First-principles data

r²SCAN predicts that Mn3Pt4Ga (space group I4/mmm) has a log moment slope with log volume of 0.40 and a hydrostatic bulk modulus of 183 GPa.

r²SCAN gives Tb3NiSi2 (space group Pnma) (remark: 4f moments left out) a log moment slope with log volume of -0.08 and a hydrostatic bulk modulus of 81.7 GPa.

r²SCAN predicts that TiTa3Mn8 (space group P3m1) has a log moment slope with log volume of 2.18 and a hydrostatic bulk modulus of 109 GPa.

r²SCAN gives NdCo12B6 (space group R-3m) (remark: 4f moments left out) a log moment slope with log volume of 1.61 and a hydrostatic bulk modulus of 216 GPa.

r²SCAN gives Nb2V5Mo5 (space group C2/m) a log moment slope with log volume of 15.1 and a hydrostatic bulk modulus of 211 GPa.

r²SCAN predicts that Ti5AgZn4 (space group P4/mmm) has a log moment slope with log volume of 0.93 and a hydrostatic bulk modulus of 116 GPa.

r²SCAN predicts that Co6Sn2B (space group Fm-3m) has a log moment slope with log volume of 3.39 and a hydrostatic bulk modulus of 169 GPa.

r²SCAN predicts that Ti3Co20B6 (space group Fm-3m) has a log moment slope with log volume of 1.44 and a hydrostatic bulk modulus of 235 GPa.

r²SCAN predicts that Ti4FeCo3 (space group P4/mmm) has a log moment slope with log volume of 2.62 and a hydrostatic bulk modulus of 154 GPa.

r²SCAN gives CoNi6Ga (space group P4/mmm) a log moment slope with log volume of 0.61 and a hydrostatic bulk modulus of 209 GPa.

r2SCAN+rVV10 gives MnTa4S10 (space group R3m) a log moment slope with log volume of 0.65 and a hydrostatic bulk modulus of 37.3 GPa.

r²SCAN predicts that MoCr22C6 (space group Fm-3m) has a log moment slope with log volume of 7.59 and a hydrostatic bulk modulus of 88.1 GPa.

r²SCAN predicts that LaYCo (space group Cm) has a log moment slope with log volume of 1.41 and a hydrostatic bulk modulus of 37.1 GPa.

r2SCAN+rVV10 predicts that LiEuBi (space group Pnma) has a log moment slope with log volume of -0.01 and a hydrostatic bulk modulus of 34.6 GPa.

r²SCAN predicts that DyMn4Al8 (space group I4/mmm) (remark: 4f moments left out) has a log moment slope with log volume of 1.44 and a hydrostatic bulk modulus of 96.3 GPa.

r²SCAN gives Ti3VGa2 (space group Cmmm) a log moment slope with log volume of 4.10 and a hydrostatic bulk modulus of 117 GPa.